DFT results

1. Nb2NiSe4S2 [C2/m]: r2SCAN+rVV10 layer thickness between outermost nuclei 3.41 Å, layer spacing in the crystal 6.07 Å, shortest contact between layers 3.53 Å
2. TiIrTe4 [P2/m]: r2SCAN+rVV10 layer thickness between outermost nuclei 3.46 Å, layer spacing in the crystal 6.73 Å, shortest contact between layers 4.00 Å
3. BiSn₂S₄ [R3̄m, rhombohedral]: r2SCAN+rVV10 layer thickness between outermost nuclei 10.15 Å, layer strain when freed -0.9 %, layer spacing in the crystal 12.78 Å, shortest contact between layers 3.56 Å
4. CrSiTe₄ [C2/m, monoclinic]: r2SCAN+rVV10 layer thickness between outermost nuclei 3.26 Å, layer spacing in the crystal 6.20 Å, shortest contact between layers 3.67 Å
5. Ba₂IrCu [R3m, rhombohedral]: r2SCAN+rVV10 layer thickness between outermost nuclei 3.96 Å, layer strain when freed 0.6 %, layer spacing in the crystal 8.35 Å, shortest contact between layers 4.98 Å
6. K₂Pb₃(CO₃)₃F₂ [P6₃/mmc, hexagonal]: r2SCAN+rVV10 layer thickness between outermost nuclei 9.32 Å, layer strain when freed -0.7 %, layer spacing in the crystal 11.50 Å, shortest contact between layers 2.99 Å
7. HfTiSe₄ [P2/m, monoclinic]: r2SCAN+rVV10 layer thickness between outermost nuclei 3.12 Å, layer strain when freed 0.0 %, layer spacing in the crystal 6.13 Å, shortest contact between layers 3.68 Å
8. C₃HF₆KO₄S₂ [C2/c, monoclinic]: r2SCAN+rVV10 layer thickness between outermost nuclei 9.32 Å, layer spacing in the crystal 10.87 Å, shortest contact between layers 2.65 Å